Computed values

compound; system; method; remark; gain in integrated IR intensity per cell, taken as that of one line of matching height [km/mol]
clean (111) surface of rhodium; gain peak (mostly the antisymmetric deformation of CH3 bonded to N) in the infrared difference spectrum (after less before, reacting groups only, field normal to the surface, 20 cm-1 line width) of the step SiMe3(NMe2) → SiMe3* + NMe2*, 1.0 nm² cell; r2SCAN+rVV10; "not checked against measurements; the product may have lower forms"; 1.7
β-Si3N4(10-10) with 4.5 NH2 and 4.5 NH per nm²; gain peak (mostly the scissor of NH2 bonded to Si) in the infrared difference spectrum (after less before, reacting groups only, field normal to the surface, 20 cm-1 line width) of the step N-H* + Hf(NMe2)4 → N-Hf(NMe2)3* + HNMe2, 1.3 nm² cell; r2SCAN+rVV10; "not checked against measurements; the product may have lower forms"; 12